First-principles data

## CsBrF2 in C2/m
HSE06 hybrid DFT results
theoretical bandgap: 4.91 eV

## Cs₂RbWF₆ in Fm3̄m
r2SCAN+D3(BJ)+SOC results
volume per atom: 20.5 Å³ per atom

## MgS2 in Pnnm
HISS+SOC results
softest optical mode frequency at q = 0 (negative if unstable): 94.63 cm-1

## Al₄CSO₃ in Cmc2₁
DFT (PBEsol) results
theoretical bandgap: 3.88 eV

## Y2ScIn3Se6 in C2/m
r2SCAN meta-GGA results
hole eff. mass (directional harmonic avg.): 0.224 m₀
highest zone-center phonon frequency of the computed cell: 226.8 cm-1
alloy formation enthalpy from the R3̄m parent compounds ScInSe₂ and YInSe₂: 5.338 meV per atom

## Ba₂CdO₃ in Immm
r2SCAN meta-GGA results
ΔH_f: -2.23 eV/atom

## LiNbO3-type zinc metastannate
SCAN+rVV10 results
ΔH_f: -1.81 eV/atom

## LaGe₂NbO₈ in I4̄m2
DFT (PBEsol) results
volume per atom: 12.7 Å³ per atom